DFT results

antipolar orthorhombic (Pbca) Hf0.5Zr0.5O2 with Ba on 6.25% of the cation sites and compensating vacancies on 3.12% of the O sites, clamped to the polar phase's (111) plane at -2% biaxial strain, in its own lowest orientation, one quasi-random Hf15Zr15Ba2O62 cell
functional: DFT-LDA
remark: not checked against measurements
min(apc, bpc, cpc): 4.936 Å
length of the middle pseudocubic axis: 5.051 Å
long-axis lattice parameter of the pseudocubic cell: 5.207 Å